formula	case	method	remark	result
CH3CH adsorbed on Ru(10-15)	-	rev-vdW-DF2	this method missed its lab check	formation energy (reference species: CH4(g), H2(g)) 0.89 eV
BHBr adsorbed on the Mo(110) surface	-	rev-vdW-DF2	this method missed its lab check	E_form (ref. BH3(g), HBr(g), H2(g)) -3.10 eV
O2 as a molecular interstitial in a low-density model of amorphous InGaZnO4 at 5.53 g/cm³	void-adjacent site where it sits as triplet O2 in charge state 0, neither O bonded to a metal, E_F at the CBM, relative to O2 gas	HISS	a learned potential made the glass; not checked against measurements, and a related check on crystals missed; without dispersion; one site in one model	formation energy of the defect in the 0 charge state 0.06 eV; formation energy of the defect in the -1 charge state -0.17 eV; formation energy of the defect in the -2 charge state -1.08 eV
CCF adsorbed on the Ir(111) surface	-	RPBE//rev-vdW-DF2	the same calculation in rev-vdW-DF2 missed its lab check	E_form (ref. CH4(g), HF(g), H2(g)) 4.25 eV